Task: estimate the PBEsol result for Mn2Co4AlSn (space group R-3m).
Answer: polycrystalline shear wave velocity 3.397 km s⁻¹ and θD from the mean sound velocity 492.9 K

Task: estimate the PBEsol result for ordered CdS0.4Se0.4Te0.2 (space group P1) (Cm site ordering, fraction of unlike pairs = 47%).
Answer: electronic DOS in a window of about ±0.4 eV centered on the Fermi energy 0.177 states/eV per atom and total-energy difference E − E(ordered C2/m) 0.319 meV atom⁻¹

Task: estimate the PET-OMat-S+D3(BJ) (machine-learned potential) result for CH3N3O2Se (space group P-1) (at p = 2 GPa).
Answer: volume per atom 10.8 Å³ per atom

Task: estimate the PBEsol result for ordered In0.5Ga0.5P (space group P3m1) ((0001) in-plane biaxial strain of +1.5%).
Answer: mh* (harmonic average over directions) 0.202 mₑ, energy difference ΔE with respect to the unstrained lattice 4.716 meV atom⁻¹ and average in-plane stress (tensile positive) 2.251 GPa

Q: What does PBEsol give for ZrSc5Ru8In2 (space group P2/m)?
A: The frequency of the lowest Γ-point optical mode (negative values denote imaginary frequencies) is 91.88 1/cm.

Q: What does MACE-MPA-0 (machine-learned potential) give for AgGa6Sn (space group Cmmm) (ordered, space group Cmmm) (remark: doubtful: the cells may differ in a second way, such as a distortion that only some of them made, so their differences needn't come from the stated change)?
A: The total-energy difference E − E(ordered P4/mmm) is 0.469 meV atom⁻¹.

Q: What does rev-vdW-DF2 give for Hf3TaSe7Te (space group P3m1)?
A: The formation energy is -1.14 eV/atom.

Task: estimate the rev-vdW-DF2 result for ordered Ta0.25Nb0.75S1.25Te0.75 (space group P3m1).
Answer: formation energy -0.89 eV/atom